Calculated properties

## HCO on PF3/Rh(111) at a precoverage of 3.0 PF3/nm², supercell area of 1.01 nm²
r2SCAN+rVV10//rev-vdW-DF2 results
remark: the same calculation in rev-vdW-DF2 missed its lab check on clean surfaces; an adsorbed state may be short-lived; the slab's lower magnetic state isn't used
change in adsorption energy from the clean surface (positive if weaker): -0.03 eV

## Ru(chd)(CO)3 adsorbed on Ru(10-15) precovered with 11.8 H per nm², 1.69 nm² cell, chd: 1,3-cyclohexadiene
optB88-vdW//rev-vdW-DF2 results
remark: the same calculation in rev-vdW-DF2 missed its lab check on clean surfaces; an adsorbed state may be short-lived; it may split as it lands; it binds differently on the clean surface
change in adsorption energy from the clean surface (positive if weaker): 2.15 eV

## BH3/Mo(110) with 2.3 acac nm⁻² preadsorbed, 1.75 nm² cell, acac: acetylacetonate
r2SCAN+rVV10//rev-vdW-DF2 results
remark: the same calculation in rev-vdW-DF2 missed its lab check on clean surfaces; the layer has a lower arrangement that the search missed; the clean surface's cell may differ in width
change in adsorption energy from the clean surface (positive if weaker): -0.04 eV

## HCO* on Ir(111) with C5H5 preadsorbed at 1.9 nm⁻², supercell area of 1.61 nm²
optB88-vdW//rev-vdW-DF2 results
remark: the same calculation in rev-vdW-DF2 missed its lab check on clean surfaces; the layer has a lower arrangement that the search missed; the clean surface's cell may differ in width
change in adsorption energy from the clean surface (positive if weaker): 0.09 eV